Formula & Symmetry & Case & Method & Result \\
\hline
orthorhombic Bi$_2$ZnBa$_2$(100) slab & Cmc2$_1$, orthorhombic & t$_{film}$ = 9.7 Å & HSE06 & calculated minimum direct band gap 0.826 eV \\
orthorhombic CaZrO$_3$ (calcium zirconate) & Cmcm, orthorhombic & - & HSE06 & calculated minimum direct band gap 4.810 eV \\
LuTeH & P-6m2 & (11-20) surface, 3.9 Å film & SCAN+rVV10 & calculated minimum direct band gap 0.996 eV \\
orthorhombic PdGeS$_3$ & Cmc2$_1$, orthorhombic & - & HSE06 & calculated minimum direct band gap 2.161 eV \\
trigonal Zn$_5$MgSe$_4$Te$_2$ & P31m, trigonal & - & HISS & calculated minimum direct band gap 2.621 eV; hole eff. mass (directional harmonic avg.) 0.338 m0 \\
CaAg2S2 & P-3m1 & (11-20) surface, 8.3 Å film & HSE06 & calculated minimum direct band gap 1.933 eV \\
monoclinic HgRbF$_2$Br(110) slab & P2$_1$/m, monoclinic & t$_{film}$ = 7.8 Å & HISS & calculated minimum direct band gap 4.667 eV \\
tetragonal TiAg$_2$MgS$_4$(100) slab & I$\bar{4}$, tetragonal & t$_{film}$ = 11.3 Å & PBEsol & calculated minimum direct band gap 1.182 eV \\
tetragonal Ga$_4$GeSb$_2$Te & I$\bar{4}$2m, tetragonal & - & HISS & calculated minimum direct band gap 1.092 eV; hole eff. mass (directional harmonic avg.) 0.120 m0 \\
CdI2-type silicon disulfide & - & - & HSE06+D3 & calculated minimum direct band gap 2.911 eV \\
hexagonal ZnMgSSe(10$\bar{1}$0) slab & P6$_3$mc, hexagonal & t$_{film}$ = 10.4 Å & PBEsol & calculated minimum direct band gap 1.884 eV \\
tetragonal Hg$_2$SSe(110) slab & I$\bar{4}$2d, tetragonal & t$_{film}$ = 8.5 Å & HSE06 & calculated minimum direct band gap 1.391 eV \\